Computed values

Task: estimate the r2SCAN+rVV10 result for a (01-12)-oriented surface of PbSn2As2 (R-3m, #166).
Answer: WF 4.09 eV

Q: What does r2SCAN give for a (101)-oriented surface of Sr2Pt2Cd (Immm, #71)?
A: The WF is 2.73 eV.

Q: What does r2SCAN give for a (130)-oriented surface of La2Rh4In3 (Cmce, #64)?
A: The WF is 3.53 eV.

Q: What does r2SCAN give for the (001) surface of Sc2CoGe2 (C2/m)?
A: The WF is 3.76 eV.

Task: estimate the r2SCAN result for a (331)-oriented surface of L21 Fe2TiAl.
Answer: WF 4.12 eV

Q: What does r2SCAN give for the (001) surface of HfZr4C4 (I4/m)?
A: The WF is 3.48 eV.

Task: estimate the r2SCAN result for a (103)-oriented surface of LaAl4 (I4/mmm, #139).
Answer: WF 4.02 eV

Q: What does r2SCAN give for a (0001)-oriented surface of Ti5Sn4 (P63/mcm, #193)?
A: The WF is 3.86 eV.

Task: estimate the PBEsol result for a (110)-oriented surface of Ca7Ga3N2 (Cmmm, #65).
Answer: WF 2.92 eV

Task: estimate the r2SCAN result for a (10-10)-oriented surface of Zr5Al3N (P63/mcm, #193).
Answer: WF 4.54 eV

Q: What does r2SCAN give for the (110) surface of Co9Si4B2 (I-42m)?
A: The WF is 5.00 eV.

Q: What does r2SCAN give for a (12-32)-oriented surface of MoCr7 (R-3m, #166)?
A: The WF is 3.95 eV.